Computed values

6-layer WSe2 in AbA BcB CaC BcB CaC AbA stacking (site letters run upward through the stack, cations lowercase and anions uppercase) was studied in r²SCAN+rVV10 (remark: not checked against measurements), where its valence band maximum relative to the vacuum above (at Γ) equals -5.121 eV, its share of the valence band maximum on layer 1 from the bottom equals 1 %, its share of the valence band maximum on layer 2 from the bottom equals 11 %, its share of the valence band maximum on layer 3 from the bottom equals 26 %, its share of the valence band maximum on layer 4 from the bottom equals 30 % and its share of the valence band maximum on layer 5 from the bottom equals 25 %. Within rev-vdW-DF2, a bilayer of GaSe-type Ga2SSe (Se-Ga-Ga-S from the bottom) on GaSe in AbbA BaaB stacking (anion positions in capital letters, lowest plane first, strained to remove the lattice mismatch) (remark: not checked against measurements) is found to have a valence band maximum relative to the vacuum above of -6.002 eV and a conduction band minimum relative to the vacuum above of -4.509 eV. a bilayer of boron phosphide on WSSe (S-W-Se from the bottom) in AbA Ca stacking (sites lettered from the bottom, anions in capitals, strained to a common lattice) was studied in HSE06 on r²SCAN+rVV10 geometries (remark: not checked against measurements), where its valence band maximum relative to the vacuum above (at K) equals -5.269 eV, its share of the valence band maximum on layer 1 from the bottom equals 81 %, its share of the valence band maximum on layer 2 from the bottom equals 19 %, its conduction band minimum relative to the vacuum above (at K) equals -4.105 eV, its share of the conduction band minimum on layer 1 from the bottom equals 4 % and its share of the conduction band minimum on layer 2 from the bottom equals 96 %. 1L H-MoTe2 on polar 1L CuBiP2S6 (√3×√3 on 1×1 cells, rotated by 30°, the polar layer strained to fit, the polar layer's dipole towards H-MoTe2, which lies on its side with the Cu) was studied in r²SCAN+rVV10 (remark: not checked against measurements), where its valence band maximum relative to the vacuum above (at Γ in the supercell's folded zone) equals -5.080 eV, its share of the valence band maximum on layer 1 from the bottom equals 0.00 %, its share of the valence band maximum on layer 2 from the bottom equals 100 %, its conduction band minimum relative to the vacuum above (at Γ in the supercell's folded zone) equals -3.889 eV, its share of the conduction band minimum on layer 1 from the bottom equals 0.00 % and its share of the conduction band minimum on layer 2 from the bottom equals 100 %. Within r²SCAN+rVV10, an antiparallel bilayer of H-WTe2 on ZrS2 in AbC BaB stacking (anion positions in capital letters, lowest plane first, strained to remove the lattice mismatch) (remark: not checked against measurements; rough, as the gap is nearly or fully closed) is found to have a valence band maximum relative to the vacuum above (at K) of -4.953 eV, a share of the valence band maximum on layer 1 from the bottom of 0.00 %, a share of the valence band maximum on layer 2 from the bottom of 100 %, a conduction band minimum relative to the vacuum above (at M) of -4.974 eV, a share of the conduction band minimum on layer 1 from the bottom of 100 % and a share of the conduction band minimum on layer 2 from the bottom of 0.00 %. Within rev-vdW-DF2, bilayer In2Te3 in the α-In2Se3 structure with oppositely polarized layers (octahedral sides inward, AbBcA BaCcB stacking) (site letters run upward through the stack, cations lowercase and anions uppercase) (remark: not checked against measurements; a layer's own planes slip at some shifts, so it may keep its form only by symmetry) is found to have a valence band maximum relative to the vacuum above of -4.689 eV and a conduction band minimum relative to the vacuum above of -4.377 eV. Within r²SCAN+rVV10, a monolayer of AlGaSe3 adopting the α-In2Se3 structure, layer sequence Se–Ga–Se–Al–Se from top to bottom (relaxed from a polar starting structure with the fourfold-coordinated metal at the bottom and the sixfold-coordinated one on top) (remark: not checked against measurements; another form is lower than the polar one) is found to have a valence band maximum relative to the vacuum above (at 0.28 of the way from Γ to M) of -6.387 eV and a conduction band minimum relative to the vacuum above (at M) of -4.961 eV. Within optB86b-vdW, a ZrSe2-supported ZrSSe layer (S-Zr-Se upward) in AbC AcB registry (anion positions in capital letters, lowest plane first, strained to remove the lattice mismatch) (remark: not checked against measurements) is found to have a valence band maximum relative to the vacuum above of -5.631 eV and a conduction band minimum relative to the vacuum above of -5.336 eV. Within HSE06 on r²SCAN+rVV10 geometries, an α-In2Se3-type monolayer of Ga2Se2Te (Se-Ga-Se-Ga-Te from the bottom) (the polar form is the one with its fourfold metal below, in the reversed form with its fourfold metal above, on the polar form's lattice) (remark: not checked against measurements) is found to have a valence band maximum relative to the vacuum above (at 0.29 of the way from Γ to M) of -5.249 eV and a conduction band minimum relative to the vacuum above (at 0.92 of the way from Γ to M) of -3.243 eV. an antiparallel bilayer of CdI2-type CaCl2 in AbC AcB stacking (sites lettered from the bottom, anions in capitals) was studied in LDA (remark: not checked against measurements), where its valence band maximum relative to the vacuum above equals -8.176 eV and its conduction band minimum relative to the vacuum above equals -2.973 eV. a HfSe2-supported HfSSe layer (Se-Hf-S upward) in AbC BaC registry (anion positions in capital letters, lowest plane first, strained to remove the lattice mismatch) was studied in HSE06 on r²SCAN+rVV10 geometries (remark: not checked against measurements), where its valence band maximum relative to the vacuum above (at Γ) equals -5.992 eV, its share of the valence band maximum on layer 1 from the bottom equals 99 %, its share of the valence band maximum on layer 2 from the bottom equals 1 %, its conduction band minimum relative to the vacuum above (at M) equals -4.840 eV, its share of the conduction band minimum on layer 1 from the bottom equals 93 % and its share of the conduction band minimum on layer 2 from the bottom equals 7 %. Within rev-vdW-DF2, an antiparallel bilayer of CdCl2 on GaSe in AbbA BaC stacking (sites lettered from the bottom, anions in capitals, strained to a common lattice) (remark: not checked against measurements) is found to have a valence band maximum relative to the vacuum above of -5.946 eV and a conduction band minimum relative to the vacuum above of -4.375 eV.